| Formula | Case | Method | Result |
|---|---|---|---|
| [VO(C2O4)(OH)(H2O)2] in water | distorted octahedral, singlet, ligand bound by 2 carboxyl O; ligand, in any protonation state: oxalate | B3LYP-D4/C-PCM with no outer waters | length of the O–H bond to the most positive H atom 0.973 Å; zero-point energy 246.6 kJ/mol; CN_V 6 |
| [In(C5HF6O2)(H2O)4]²⁺ in aqueous solution | octahedral, singlet, ligand bound by 2 carbonyl O; ligand, in any protonation state: hexafluoroacetylacetonate | B3LYP-D4/C-PCM with no outer waters | length of the O–H bond to the most positive H atom 0.975 Å; zero-point energy 433.7 kJ/mol; CN_In 6 |
| aqueous [VF5(H2O)]²⁻ ion | geometry: octahedral, multiplicity: 3 | B3LYP-D4/C-PCM with no outer waters | length of the O–H bond to the most positive H atom 0.971 Å; zero-point energy 86.2 kJ/mol; CN_V 6 |
| aqueous [La(C4H4O6)(H2O)7]⁺ | capped square antiprismatic, singlet, ligand bound by 2 carboxyl O, protonated at alcohol O ×2; ligand, in any protonation state: L-tartrate | B3LYP-D4/C-PCM with no outer waters | length of the O–H bond to the most positive H atom 0.970 Å; zero-point energy 676.7 kJ/mol; CN_La 9 |
| [Mn(C2H8N2)(H2O)4]²⁺ in aqueous solution | octahedral, sextet, ligand bound by 2 amine N; ligand, in any protonation state: ethylenediamine | B3LYP-D4/C-PCM with no outer waters | length of the O–H bond to the most positive H atom 0.971 Å; zero-point energy 550.0 kJ/mol; CN_Mn 6 |
| [Ru(C6H5O)(H2O)5]²⁺ in aqueous solution | octahedral, doublet, ligand bound by 1 phenolic O; ligand, in any protonation state: phenolate | B3LYP-D4/C-PCM with no outer waters | length of the O–H bond to the most positive H atom 0.974 Å; zero-point energy 584.7 kJ/mol; CN_Ru 6 |
| molecule of C7H6O3 in an aqueous environment | singlet, protonated at carboxyl O and phenolic O; ligand, in any protonation state: salicylate | B3LYP-D4/C-PCM with no outer waters | length of the O–H bond to the most positive H atom 0.976 Å; zero-point energy 313.2 kJ/mol |
| monocation [Co(C5H10NO2S)(H2O)3]⁺ in water solution | octahedral, quartet, ligand bound by 1 amine N, 1 carboxyl O and 1 thioether S; ligand, in any protonation state: L-methioninate | B3LYP-D4/C-PCM with no outer waters | length of the O–H bond to the most positive H atom 0.971 Å; zero-point energy 603.7 kJ/mol; CN_Co 6 |
| [Al(NH2OH)(OH)(H2O)4]²⁺ in aqueous solution | octahedral, singlet, ligand bound by 1 O on N, protonated at amine N; ligand, in any protonation state: hydroxylamine | B3LYP-D4/C-PCM with no outer waters | length of the O–H bond to the most positive H atom 0.972 Å; zero-point energy 417.3 kJ/mol; CN_Al 6 |
| aqueous [Ge(C4H4O6)(OH)2(H2O)] | trigonal bipyramidal, singlet, ligand bound by 1 alcohol O and 1 carboxyl O, protonated at alcohol O and carboxyl O; ligand, in any protonation state: L-tartrate | B3LYP-D4/C-PCM with no outer waters | length of the O–H bond to the most positive H atom 0.975 Å; zero-point energy 384.3 kJ/mol; CN_Ge 5 |
| triply charged cation [Mo(NH2OH)(H2O)5]³⁺ in water | octahedral, quartet, ligand bound by 1 O on N, protonated at amine N; ligand, in any protonation state: hydroxylamine | B3LYP-D4/C-PCM with no outer waters | length of the O–H bond to the most positive H atom 0.974 Å; zero-point energy 440.9 kJ/mol; CN_Mo 6 |
| [Ru(HO2)2(H2O)4]²⁺ in aqueous solution | octahedral, singlet, ligand bound by 2 O, protonated at O ×2; ligand, in any protonation state: peroxide | B3LYP-D4/C-PCM with no outer waters | length of the O–H bond to the most positive H atom 0.974 Å; zero-point energy 361.9 kJ/mol; CN_Ru 6 |
| [Fe(C6H5O3)(H2O)4]²⁺ in aqueous solution | octahedral, sextet, ligand bound by 1 carbonyl O and 1 phenolic O; ligand, in any protonation state: maltolate | B3LYP-D4/C-PCM with no outer waters | length of the O–H bond to the most positive H atom 0.973 Å; zero-point energy 526.8 kJ/mol; CN_Fe 6 |
| [Ti(OH)4(H2O)2] in water | six-coordinate, distorted octahedral, singlet spin state | B3LYP-D4/C-PCM with no outer waters | length of the O–H bond to the most positive H atom 0.970 Å; zero-point energy 260.5 kJ/mol; CN_Ti 6 |
| triply charged cation [Co(C3H4N2)(H2O)5]³⁺ in water | octahedral, singlet, ligand bound by 1 ring N, protonated at ring N; ligand, in any protonation state: pyrazole | B3LYP-D4/C-PCM with no outer waters | length of the O–H bond to the most positive H atom 0.976 Å; zero-point energy 540.9 kJ/mol; CN_Co 6 |
| [Zn(H2O)6]²⁺ in aqueous solution | octahedral, S = 0 | B3LYP-D4/C-PCM with no outer waters | length of the O–H bond to the most positive H atom 0.971 Å; zero-point energy 382.4 kJ/mol; symmetric Zn–L stretch frequency (harmonic) 347 cm^-1; CN_Zn 6 |